First-principles data

PBEsol predicts that the (110) surface of Ru4PdSi5 (space group P4/mmm) (6.2 Å film) has a work function of 4.96 eV.
LDA predicts that HfTiAs (space group I4/mmm) has a density of states within about 0.4 eV of the Fermi level of 0.572 states/eV per atom.
r2SCAN predicts that ruthenium incorporated on the cobalt sublattice (site 4 of 7) in IrRh6Co7 (space group P3m1) (4.76% Ru) has a density of states within about 0.4 eV of the Fermi level of 1.049 states/eV per atom, a spin polarisation near the Fermi level of -15.84 %, a net spin moment of the cell of 51.98 μB and a largest spin moment on one atom of 2.175 μB.
SOGGA predicts that Pt4Ni (space group C2/m) has a computed band gap of 0.00 eV.
r2SCAN gives MoCoP (space group Pnma) a volume of 11.9 Å³/atom.
HSE06+D3(BJ) gives a sheet of TaWS3Se (space group Pm) (1 layer) (remark: doubtful: it includes the strain energy of another functional's geometry) a formation energy of -0.88 eV/atom.
r2SCAN predicts that a (0 1 0) slab of Sc2Mn2Ga2C (space group C2/m) (6.6 Å film) has a net magnetic moment of 0.84 μB/atom.
PBEsol+D3(BJ) predicts that gallium incorporated on the indium sublattice in a sheet of indium monosulfide (1 in 18) (remark: doubtful: it includes the strain energy of another functional's geometry) has a substitution energy of -0.22 eV.